DFT results

Q: What does DFT-PBEsol give for tetragonal NbFeGa5 in P4/mmm, No. 123 (with the lattice vectors of ZrFeGa5)?
A: The DOS within ~0.2 eV of E_F is 0.516 states/eV per atom.

Task: estimate the AM05 result for monoclinic Ti2NbSiGe5 in C2, No. 5.
Answer: DOS within ~0.2 eV of E_F 0.339 states/eV per atom

Q: What does DFT-r2SCAN give for trigonal Ti2VS2Se4 in P3m1, No. 156?
A: The DOS within ~0.2 eV of E_F is 0.133 states/eV per atom, the spin polarization near E_F is 47.17 % and the highest spin moment of any atom is 1.195 Bohr magnetons.

Q: What does MS-PBEl give for tetragonal HfIrIn5 in P4/mmm, No. 123?
A: The DOS within ~0.2 eV of E_F is 0.434 states/eV per atom.

Q: What does DFT-HSE06 give for tetragonal Ru2NiAl3 in P4/mmm, No. 123?
A: The DOS within ~0.2 eV of E_F is 0.265 states/eV per atom.

Task: estimate the BEEF-vdW result for Ti6Al2C in Fm-3m.
Answer: DOS within ~0.2 eV of E_F 1.236 states/eV per atom, spin polarization near E_F -34.21 % and highest spin moment of any atom 0.221 Bohr magnetons

Q: What does MN12-L give for Mg4Pt2Ag in R-3m (-0.8% biaxial strain in the (0001) plane)?
A: The DOS within ~0.2 eV of E_F is 0.355 states/eV per atom.

Q: What does WC give for MnFe2Al3 in Cmmm?
A: The DOS within ~0.2 eV of E_F is 0.911 states/eV per atom, the spin polarization near E_F is -69.35 % and the highest spin moment of any atom is 2.125 Bohr magnetons.

Task: estimate the r2SCAN+SOC result for Ti2Pd3Au4 in C2/m.
Answer: DOS within ~0.2 eV of E_F 0.421 states/eV per atom

Task: estimate the MS-B86bl result for trigonal Cr2PdTe6 in P-31m, No. 162 (pressure: 2 GPa).
Answer: DOS within ~0.2 eV of E_F 0.383 states/eV per atom, spin polarization near E_F 22.87 % and highest spin moment of any atom 2.913 Bohr magnetons

Q: What does DFT-HSE06 give for tetragonal YbCo2Ga2 in I4/mmm, No. 139 (biaxially strained by -1% in the (001) plane)?
A: The DOS within ~0.2 eV of E_F is 0.541 states/eV per atom.

Task: estimate the DFT-r2SCAN result for orthorhombic PtAg3Cu4 in Pmm2, No. 25.
Answer: DOS within ~0.2 eV of E_F 0.229 states/eV per atom

Task: estimate the DFT-PBEsol result for orthorhombic Ru5Si3 in Cmmm, No. 65.
Answer: DOS within ~0.2 eV of E_F 0.701 states/eV per atom, spin polarization near E_F -32.86 % and highest spin moment of any atom 0.635 Bohr magnetons

Task: estimate the DFT-r2SCAN result for Mg7Li in P-6m2.
Answer: DOS within ~0.2 eV of E_F 0.335 states/eV per atom

Task: estimate the rev-vdW-DF2 result for 1T-NbS2 in P-3m1, No. 164 (uniaxially strained by +1% along [11-20]).
Answer: DOS within ~0.2 eV of E_F 0.590 states/eV per atom, mean magnitude of the group velocity on the Fermi surface 4.507 10⁵ m/s, energy relative to the unstrained structure 0.805 meV atom⁻¹ and σ (uniaxial, tension positive) 1.437 GPa

Q: What does DFT (LDA) give for orthorhombic CuAl in Cmcm, No. 63?
A: The DOS within ~0.2 eV of E_F is 0.253 states/eV per atom and the mean magnitude of the group velocity on the Fermi surface is 10.66 10⁵ m/s.

Task: estimate the DFT-r2SCAN result for orthorhombic BaIr2In5 in Immm, No. 71.
Answer: DOS within ~0.2 eV of E_F 0.480 states/eV per atom

Task: estimate the DFT-HSE06 result for rhombohedral Pt3Cu2 in R-3m, No. 166 (pressure: 5 GPa).
Answer: DOS within ~0.2 eV of E_F 0.467 states/eV per atom

Q: What does AM05 give for orthorhombic Ta5Sb in Cmmm, No. 65?
A: The DOS within ~0.2 eV of E_F is 0.752 states/eV per atom.

Q: What does DFT-PBEsol give for hexagonal Ti3Ru3Si2Ge in P-6, No. 174?
A: The DOS within ~0.2 eV of E_F is 0.669 states/eV per atom.

Task: estimate the DFT-PBEsol result for tetragonal Ba2FeIr4Ge3 in P-4m2, No. 115.
Answer: DOS within ~0.2 eV of E_F 0.626 states/eV per atom, spin polarization near E_F -37.98 % and highest spin moment of any atom 2.896 Bohr magnetons

Task: estimate the OFR2 result for orthorhombic V6TaMn in Cmmm, No. 65.
Answer: DOS within ~0.2 eV of E_F 1.382 states/eV per atom

Task: estimate the DFT-r2SCAN result for tetragonal Ta2Pt in I4/mmm, No. 139.
Answer: DOS within ~0.2 eV of E_F 0.931 states/eV per atom, mean magnitude of the group velocity on the Fermi surface 4.036 10⁵ m/s, elastic constant C11 363.0 GPa, elastic constant C12 170.8 GPa, elastic constant C13 178.6 GPa and elastic constant C33 406.7 GPa

Q: What does DFT (LDA) give for tetragonal AgCo4 in I4/m, No. 87 (biaxially strained by +1.5% in the (001) plane)?
A: The DOS within ~0.2 eV of E_F is 1.009 states/eV per atom, the spin polarization near E_F is -67.96 % and the highest spin moment of any atom is 1.624 Bohr magnetons.